wurtzite AlN (space group P63mc), vacancy of N next to interstitial H, in its lowest form at each charge | HSE (remark: not checked against measurements) | change in formation energy at a hydrostatic volume change of -1.5% (charge -2, Fermi level at the valence band top): 82 meV | change in formation energy at a hydrostatic volume change of +1.5% (charge -2, Fermi level at the valence band top): -93 meV | change in formation energy at -2% biaxial strain in the (001) plane (charge -2, Fermi level at the valence band top): 229 meV | change in formation energy at +2% biaxial strain in the (001) plane (charge -2, Fermi level at the valence band top): -437 meV | change in formation energy at -1% strain under uniaxial stress along [100] in the most favourable orientation (charge -2, Fermi level at the valence band top): 46 meV | change in formation energy at +1% strain under uniaxial stress along [100] in the most favourable orientation (charge -2, Fermi level at the valence band top): -77 meV
MgO (space group Fm-3m), Pb on Mg's site, in its lowest form at each charge | HSE (remark: the supercell may bias an open shell's anisotropy; not checked against measurements) | change in formation energy at a hydrostatic volume change of -1.5% (charge +1, Fermi level at the valence band top): 248 meV | change in formation energy at a hydrostatic volume change of +1.5% (charge +1, Fermi level at the valence band top): -238 meV | change in formation energy at -2% biaxial strain in the (001) plane (charge +1, Fermi level at the valence band top): 537 meV | change in formation energy at +2% biaxial strain in the (001) plane (charge +1, Fermi level at the valence band top): -371 meV | change in formation energy at -1% strain under uniaxial stress along [110] (charge +1, Fermi level at the valence band top): 140 meV | change in formation energy at +1% strain under uniaxial stress along [110] (charge +1, Fermi level at the valence band top): -58 meV
fluorite-type CoSi$_2$ (space group Fm$\bar{3}$m), Sc at the Co position | GGA-PBEsol (remark: not checked against measurements) | change in formation energy at a hydrostatic volume change of -1.5%: 267 meV | change in formation energy at a hydrostatic volume change of +1.5%: -266 meV | change in formation energy at -2% biaxial strain in the (001) plane in the most favourable orientation: -46 meV | change in formation energy at +2% biaxial strain in the (001) plane in the most favourable orientation: -916 meV | change in formation energy at -1% strain under uniaxial stress along [100] in the most favourable orientation: -162 meV | change in formation energy at +1% strain under uniaxial stress along [100] in the most favourable orientation: -141 meV
hexagonal La$_2$O$_3$ (space group P$\bar{3}$m1), defect pair of F at the O position and Al at the La position, most favourable atomic arrangement for each defect charge | HSE (remark: not checked against measurements) | change in formation energy at a hydrostatic volume change of -1.5% (charge +1, Fermi level at the valence band top): -33 meV | change in formation energy at a hydrostatic volume change of +1.5% (charge +1, Fermi level at the valence band top): 12 meV | change in formation energy at -2% biaxial strain in the (001) plane (charge +1, Fermi level at the valence band top): -445 meV | change in formation energy at +2% biaxial strain in the (001) plane (charge +1, Fermi level at the valence band top): 389 meV | change in formation energy at -1% strain under uniaxial stress along [100] in the most favourable orientation (charge +1, Fermi level at the valence band top): -21 meV | change in formation energy at +1% strain under uniaxial stress along [100] in the most favourable orientation (charge +1, Fermi level at the valence band top): 12 meV
Mo (space group Im-3m), Hf on Mo's site | GGA-PBEsol (remark: this method missed its lab check) | change in formation energy at a hydrostatic volume change of -1.5%: 102 meV | change in formation energy at a hydrostatic volume change of +1.5%: -103 meV | change in formation energy at -2% biaxial strain in the (110) plane: 152 meV | change in formation energy at +2% biaxial strain in the (110) plane: -146 meV | change in formation energy at -1% strain under uniaxial stress along [100]: 34 meV | change in formation energy at +1% strain under uniaxial stress along [100]: -33 meV
α-quartz SiO$_2$, N interstitial defect, most favourable atomic arrangement for each defect charge | HSE (remark: a doubtful electronic state; not checked against measurements) | change in formation energy at a hydrostatic volume change of -1.5% (charge +1, Fermi level at the valence band top): 26 meV | change in formation energy at a hydrostatic volume change of +1.5% (charge +1, Fermi level at the valence band top): -19 meV | change in formation energy at -2% biaxial strain in the (001) plane (charge +1, Fermi level at the valence band top): 58 meV | change in formation energy at +2% biaxial strain in the (001) plane (charge +1, Fermi level at the valence band top): -23 meV | change in formation energy at -1% strain under uniaxial stress along [100] in the most favourable orientation (charge +1, Fermi level at the valence band top): 3 meV | change in formation energy at +1% strain under uniaxial stress along [100] in the most favourable orientation (charge +1, Fermi level at the valence band top): -8 meV
ZnGaInO$_4$ (space group P2/m), defect pair of the O vacancy and Si at the Ga position, ordered-cation model, ground-state structure for each q | HSE (remark: not checked against measurements) | change in formation energy at a hydrostatic volume change of -1.5% (charge +1, Fermi level at the valence band top): -126 meV | change in formation energy at a hydrostatic volume change of +1.5% (charge +1, Fermi level at the valence band top): 109 meV | change in formation energy at -2% biaxial strain in the (001) plane (charge +1, Fermi level at the valence band top): -555 meV | change in formation energy at +2% biaxial strain in the (001) plane (charge +1, Fermi level at the valence band top): 417 meV | change in formation energy at -1% strain under uniaxial stress along [100] (charge +1, Fermi level at the valence band top): -67 meV | change in formation energy at +1% strain under uniaxial stress along [100] (charge +1, Fermi level at the valence band top): 61 meV
diamond (C), substitutional W atom, most favourable atomic arrangement for each defect charge | HSE | change in formation energy at a hydrostatic volume change of -1.5% (charge 0): 671 meV | change in formation energy at a hydrostatic volume change of +1.5% (charge 0): -655 meV | change in formation energy at -2% biaxial strain in the (001) plane in the most favourable orientation (charge 0): 1573 meV | change in formation energy at +2% biaxial strain in the (001) plane in the most favourable orientation (charge 0): -1535 meV | change in formation energy at -1% strain under uniaxial stress along [110] in the most favourable orientation (charge 0): 382 meV | change in formation energy at +1% strain under uniaxial stress along [110] in the most favourable orientation (charge 0): -386 meV
diamond cubic Si (space group Fd-3m), B on Si's site next to interstitial Ni, in its lowest form at each charge | HSE | change in formation energy at a hydrostatic volume change of -1.5% (charge -1, Fermi level at the valence band top): -139 meV | change in formation energy at a hydrostatic volume change of +1.5% (charge -1, Fermi level at the valence band top): 132 meV | change in formation energy at -2% biaxial strain in the (001) plane in the most favourable orientation (charge -1, Fermi level at the valence band top): -347 meV | change in formation energy at -1% strain under uniaxial stress along [110] in the most favourable orientation (charge -1, Fermi level at the valence band top): -132 meV | change in formation energy at +1% strain under uniaxial stress along [110] in the most favourable orientation (charge -1, Fermi level at the valence band top): 8 meV
zinc-blende Si$_{0.5}$Ge$_{0.5}$, defect pair of a H interstitial defect and Ga at the Si position, ordered alloy, lowest-energy configuration for each charge state | HSE (remark: not checked against measurements) | change in formation energy at a hydrostatic volume change of -1.5% (charge 0): 102 meV | change in formation energy at a hydrostatic volume change of +1.5% (charge 0): -102 meV | change in formation energy at -2% biaxial strain in the (001) plane in the most favourable orientation (charge 0): 156 meV | change in formation energy at +2% biaxial strain in the (001) plane in the most favourable orientation (charge 0): -187 meV | change in formation energy at -1% strain under uniaxial stress along [110] in the most favourable orientation (charge 0): 33 meV | change in formation energy at +1% strain under uniaxial stress along [110] in the most favourable orientation (charge 0): -57 meV
wurtzite GaN (space group P63mc), interstitial H next to interstitial N, in its lowest form at each charge | HSE (remark: not checked against measurements) | change in formation energy at a hydrostatic volume change of -1.5% (charge +1, Fermi level at the valence band top): 267 meV | change in formation energy at a hydrostatic volume change of +1.5% (charge +1, Fermi level at the valence band top): -258 meV | change in formation energy at -2% biaxial strain in the (001) plane (charge +1, Fermi level at the valence band top): 617 meV | change in formation energy at +2% biaxial strain in the (001) plane (charge +1, Fermi level at the valence band top): -462 meV | change in formation energy at -1% strain under uniaxial stress along [100] in the most favourable orientation (charge +1, Fermi level at the valence band top): 81 meV | change in formation energy at +1% strain under uniaxial stress along [100] in the most favourable orientation (charge +1, Fermi level at the valence band top): -111 meV
β-Si3N4 (space group P63/m), Bi on Si's site, in its lowest form at each charge | HSE (remark: not checked against measurements) | change in formation energy at a hydrostatic volume change of -1.5% (charge +1, Fermi level at the valence band top): 322 meV | change in formation energy at a hydrostatic volume change of +1.5% (charge +1, Fermi level at the valence band top): -315 meV | change in formation energy at -2% biaxial strain in the (001) plane (charge +1, Fermi level at the valence band top): 647 meV | change in formation energy at +2% biaxial strain in the (001) plane (charge +1, Fermi level at the valence band top): -647 meV | change in formation energy at -1% strain under uniaxial stress along [100] in the most favourable orientation (charge +1, Fermi level at the valence band top): 80 meV | change in formation energy at +1% strain under uniaxial stress along [100] in the most favourable orientation (charge +1, Fermi level at the valence band top): -111 meV
4H-SiC (space group P63mc), Cl on C's site next to interstitial F, in its lowest form at each charge | HSE (remark: not checked against measurements) | change in formation energy at a hydrostatic volume change of -1.5% (charge 0): 432 meV | change in formation energy at a hydrostatic volume change of +1.5% (charge 0): -424 meV | change in formation energy at -2% biaxial strain in the (001) plane (charge 0): 992 meV | change in formation energy at +2% biaxial strain in the (001) plane (charge 0): -1058 meV | change in formation energy at -1% strain under uniaxial stress along [100] in the most favourable orientation (charge 0): 161 meV | change in formation energy at +1% strain under uniaxial stress along [100] in the most favourable orientation (charge 0): -245 meV
Ag (space group Fm-3m), In on Ag's site | GGA-PBEsol (remark: this method missed its lab check) | change in formation energy at a hydrostatic volume change of -1.5%: 52 meV | change in formation energy at a hydrostatic volume change of +1.5%: -49 meV | change in formation energy at -2% biaxial strain in the (111) plane: 72 meV | change in formation energy at +2% biaxial strain in the (111) plane: -70 meV | change in formation energy at -1% strain under uniaxial stress along [100]: 5 meV | change in formation energy at +1% strain under uniaxial stress along [100]: -6 meV
HfSiO4 (space group I41/amd), vacancy of Hf, in its lowest form at each charge | HSE (remark: not checked against measurements) | change in formation energy at a hydrostatic volume change of -1.5% (charge -2, Fermi level at the valence band top): 138 meV | change in formation energy at a hydrostatic volume change of +1.5% (charge -2, Fermi level at the valence band top): -197 meV | change in formation energy at -2% biaxial strain in the (001) plane (charge -2, Fermi level at the valence band top): 11 meV | change in formation energy at +2% biaxial strain in the (001) plane (charge -2, Fermi level at the valence band top): -373 meV | change in formation energy at -1% strain under uniaxial stress along [100] in the most favourable orientation (charge -2, Fermi level at the valence band top): -37 meV | change in formation energy at +1% strain under uniaxial stress along [100] in the most favourable orientation (charge -2, Fermi level at the valence band top): -127 meV
rock-salt TiN, Hf at the Ti position | GGA-PBEsol (remark: not checked against measurements) | change in formation energy at a hydrostatic volume change of -1.5%: 143 meV | change in formation energy at a hydrostatic volume change of +1.5%: -137 meV | change in formation energy at -2% biaxial strain in the (001) plane: 329 meV | change in formation energy at +2% biaxial strain in the (001) plane: -271 meV | change in formation energy at -1% strain under uniaxial stress along [100]: 66 meV | change in formation energy at +1% strain under uniaxial stress along [100]: -59 meV
zinc-blende InP (space group F$\bar{4}$3m), P interstitial, most favourable atomic arrangement for each defect charge | HSE | change in formation energy at a hydrostatic volume change of -1.5% (charge -1, Fermi level at the valence band top): 150 meV | change in formation energy at -2% biaxial strain in the (001) plane in the most favourable orientation (charge -1, Fermi level at the valence band top): -67 meV | change in formation energy at +2% biaxial strain in the (001) plane in the most favourable orientation (charge -1, Fermi level at the valence band top): -463 meV | change in formation energy at -1% strain under uniaxial stress along [110] in the most favourable orientation (charge -1, Fermi level at the valence band top): -46 meV | change in formation energy at +1% strain under uniaxial stress along [110] in the most favourable orientation (charge -1, Fermi level at the valence band top): -114 meV
hcp Co, substitutional W atom | RPBE (remark: this method missed its lab check) | change in formation energy at a hydrostatic volume change of -1.5%: 68 meV | change in formation energy at a hydrostatic volume change of +1.5%: -65 meV | change in formation energy at -2% biaxial strain in the (001) plane: 168 meV | change in formation energy at +2% biaxial strain in the (001) plane: -150 meV | change in formation energy at -1% strain under uniaxial stress along [100]: 24 meV | change in formation energy at +1% strain under uniaxial stress along [100]: -21 meV
HfO$_2$ (space group Pca2$_1$), defect pair of Si at the Hf position and C at the O position, most favourable atomic arrangement for each defect charge | HSE (remark: not checked against measurements) | change in formation energy at a hydrostatic volume change of -1.5% (charge +2, Fermi level at the valence band top): 1 meV | change in formation energy at a hydrostatic volume change of +1.5% (charge +2, Fermi level at the valence band top): -45 meV | change in formation energy at -2% biaxial strain in the (001) plane (charge +2, Fermi level at the valence band top): 267 meV | change in formation energy at +2% biaxial strain in the (001) plane (charge +2, Fermi level at the valence band top): -437 meV | change in formation energy at -1% strain under uniaxial stress along [100] (charge +2, Fermi level at the valence band top): 210 meV | change in formation energy at +1% strain under uniaxial stress along [100] (charge +2, Fermi level at the valence band top): -228 meV
cubic BAs, defect pair of a H interstitial defect and the As vacancy, most favourable atomic arrangement for each defect charge | HSE (remark: not checked against measurements) | change in formation energy at a hydrostatic volume change of -1.5% (charge +1, Fermi level at the valence band top): 44 meV | change in formation energy at a hydrostatic volume change of +1.5% (charge +1, Fermi level at the valence band top): -53 meV | change in formation energy at -2% biaxial strain in the (001) plane in the most favourable orientation (charge +1, Fermi level at the valence band top): 114 meV | change in formation energy at +2% biaxial strain in the (001) plane in the most favourable orientation (charge +1, Fermi level at the valence band top): 23 meV | change in formation energy at -1% strain under uniaxial stress along [110] in the most favourable orientation (charge +1, Fermi level at the valence band top): 71 meV | change in formation energy at +1% strain under uniaxial stress along [110] in the most favourable orientation (charge +1, Fermi level at the valence band top): 4 meV
β-Ga$_2$O$_3$, defect pair of Cl at the O position and C at the O position, most favourable atomic arrangement for each defect charge | HSE (remark: not checked against measurements) | change in formation energy at a hydrostatic volume change of -1.5% (charge -1, Fermi level at the valence band top): 347 meV | change in formation energy at a hydrostatic volume change of +1.5% (charge -1, Fermi level at the valence band top): -340 meV | change in formation energy at -2% biaxial strain in the (001) plane (charge -1, Fermi level at the valence band top): 631 meV | change in formation energy at +2% biaxial strain in the (001) plane (charge -1, Fermi level at the valence band top): -684 meV | change in formation energy at -1% strain under uniaxial stress along [100] (charge -1, Fermi level at the valence band top): 84 meV | change in formation energy at +1% strain under uniaxial stress along [100] (charge -1, Fermi level at the valence band top): -85 meV
HfZrO4 (space group Pc), C on O's site, an ordered alloy, in its lowest form at each charge | HSE (remark: the supercell may bias an open shell's anisotropy; not checked against measurements) | change in formation energy at a hydrostatic volume change of -1.5% (charge +3, Fermi level at the valence band top): 148 meV | change in formation energy at a hydrostatic volume change of +1.5% (charge +3, Fermi level at the valence band top): -171 meV | change in formation energy at -2% biaxial strain in the (001) plane (charge +3, Fermi level at the valence band top): 221 meV | change in formation energy at +2% biaxial strain in the (001) plane (charge +3, Fermi level at the valence band top): -332 meV | change in formation energy at -1% strain under uniaxial stress along [100] (charge +3, Fermi level at the valence band top): 36 meV | change in formation energy at +1% strain under uniaxial stress along [100] (charge +3, Fermi level at the valence band top): -42 meV
bcc Fe, substitutional Ag atom | RPBE (remark: this method missed its lab check) | change in formation energy at a hydrostatic volume change of -1.5%: 192 meV | change in formation energy at a hydrostatic volume change of +1.5%: -196 meV | change in formation energy at -2% biaxial strain in the (110) plane: 297 meV | change in formation energy at +2% biaxial strain in the (110) plane: -288 meV | change in formation energy at -1% strain under uniaxial stress along [100]: 38 meV | change in formation energy at +1% strain under uniaxial stress along [100]: -40 meV
C54 TiSi$_2$ (space group Fddd), As at the Si position | GGA-PBEsol (remark: not checked against measurements) | change in formation energy at a hydrostatic volume change of -1.5%: 28 meV | change in formation energy at a hydrostatic volume change of +1.5%: -27 meV | change in formation energy at -2% biaxial strain in the (001) plane: 74 meV | change in formation energy at +2% biaxial strain in the (001) plane: -79 meV | change in formation energy at -1% strain under uniaxial stress along [100]: 18 meV | change in formation energy at +1% strain under uniaxial stress along [100]: -18 meV
face-centered cubic Ir, substitutional P atom | GGA-PBEsol (remark: this method missed its lab check) | change in formation energy at a hydrostatic volume change of -1.5%: -30 meV | change in formation energy at a hydrostatic volume change of +1.5%: 10 meV | change in formation energy at -2% biaxial strain in the (111) plane in the most favourable orientation: -186 meV | change in formation energy at +2% biaxial strain in the (111) plane in the most favourable orientation: -105 meV | change in formation energy at -1% strain under uniaxial stress along [100] in the most favourable orientation: -28 meV | change in formation energy at +1% strain under uniaxial stress along [100] in the most favourable orientation: -30 meV
α-MoSi2 (space group I4/mmm), vacancy of Si | GGA-PBEsol (remark: not checked against measurements) | change in formation energy at a hydrostatic volume change of -1.5%: -72 meV | change in formation energy at a hydrostatic volume change of +1.5%: 63 meV | change in formation energy at -2% biaxial strain in the (001) plane: -571 meV | change in formation energy at +2% biaxial strain in the (001) plane: 428 meV | change in formation energy at -1% strain under uniaxial stress along [100]: -118 meV | change in formation energy at +1% strain under uniaxial stress along [100]: 68 meV
anatase TiO$_2$ (space group I4$_1$/amd), Cr at the Ti position, most favourable atomic arrangement for each defect charge | HSE (remark: the supercell may bias an open shell's anisotropy; not checked against measurements) | change in formation energy at a hydrostatic volume change of -1.5% (charge +1, Fermi level at the valence band top): -22 meV | change in formation energy at -2% biaxial strain in the (001) plane (charge +1, Fermi level at the valence band top): -148 meV | change in formation energy at -1% strain under uniaxial stress along [100] in the most favourable orientation (charge +1, Fermi level at the valence band top): -55 meV
rutile SnO$_2$, defect pair of a H interstitial defect and the Sn vacancy, most favourable atomic arrangement for each defect charge | HSE (remark: not checked against measurements) | change in formation energy at a hydrostatic volume change of -1.5% (charge -3, Fermi level at the valence band top): 148 meV | change in formation energy at a hydrostatic volume change of +1.5% (charge -3, Fermi level at the valence band top): -173 meV | change in formation energy at -2% biaxial strain in the (001) plane (charge -3, Fermi level at the valence band top): 303 meV | change in formation energy at +2% biaxial strain in the (001) plane (charge -3, Fermi level at the valence band top): -410 meV | change in formation energy at -1% strain under uniaxial stress along [100] in the most favourable orientation (charge -3, Fermi level at the valence band top): 42 meV | change in formation energy at +1% strain under uniaxial stress along [100] in the most favourable orientation (charge -3, Fermi level at the valence band top): -35 meV
alpha-Ti (space group P6$_3$/mmc), substitutional Ta atom | GGA-PBEsol (remark: this method missed its lab check) | change in formation energy at a hydrostatic volume change of -1.5%: 16 meV | change in formation energy at a hydrostatic volume change of +1.5%: -14 meV | change in formation energy at -2% biaxial strain in the (001) plane: -6 meV | change in formation energy at +2% biaxial strain in the (001) plane: 10 meV | change in formation energy at -1% strain under uniaxial stress along [100]: -6 meV | change in formation energy at +1% strain under uniaxial stress along [100]: -4 meV